Mg3RbCs2H9 (R-3m) | r²SCAN | electron mass (in the ab plane): 0.40 m_e | electron mass (along c): 0.42 m_e